## H3PdY (Pm-3m, #221)
a learned potential, on a structure that the potential relaxed and DFT didn't results
equilibrium volume V0 from ML force field relaxation only (no DFT relaxation): 9.84 Å3/atom
formation energy from a machine-learning potential on its own relaxed structure without DFT relaxation: -0.463 eV/atom
MLP-predicted formation energy with respect to competing phases for a structure relaxed by the MLP only, without DFT: 169 meV per atom

## LaB2N3 (P-62m)
hybrid DFT (HSE06) results
computed bandgap energy: 2.43 eV

## SbSeI (Pnma)
HSE06+D3 results
formation energy: -0.35 eV/atom
lab value: formation enthalpy -22.3 kcal/mol (vapour pressure measurement)

## Sr2Ge2TeO9 (I222)
DFT (r2SCAN) results
D_calc: 5.22 g/cm3
energy above the convex hull of competing phases: 94 meV per atom
cohesive energy: 4.87 eV/atom